Simulation summary

Calculations on an In atom (neighbours O at 2.07, 2.12, 2.12 and 2.27 Å; H at 1.80 Å; nearest metal Zn at 2.99 Å; 1.8 Å from the defect) at an O vacancy holding one H (charge 0; as H on metal; the missing O was bonded to 3 In; nearest metals In at 2.0 Å, In at 2.2 Å, In at 2.3 Å, Zn at 3.1 Å and In at 3.1 Å) in am-InGaZnO4 with DFT-r2SCAN (remark: a learned potential made the glass; the structure isn't a minimum in HSE06; it may ionize in a larger cell; this form is never the stable one in HSE06) yield a net s spin on the atom (in its PAW sphere) of -0.004 electrons, a net p spin on the atom (in its PAW sphere) of -0.001 electrons and a net d spin on the atom (in its PAW sphere) of 0.006 electrons.
Calculations on an H atom (neighbours Ga at 1.70 Å (which has 5 O), Ga at 1.77 Å (5 O); nearest O at 2.20 and 2.30 Å) at an O vacancy with one H 3.7 Å away (charge 0; as H on metal; the missing O was bonded to 3 Ga; the metals nearest to the vacant site are Ga at 1.5 Å, Zn at 2.1 Å, Ga at 2.6 Å, Ga at 3.1 Å and In at 4.0 Å) in a-In–Ga–Zn–O with cation ratio In:Ga:Zn = 1:4:1 with LAK on r2SCAN geometries (remark: a learned potential made the glass; this form is never the stable one in HSE06) yield a net s spin on the atom (in its PAW sphere) of 0.003 electrons.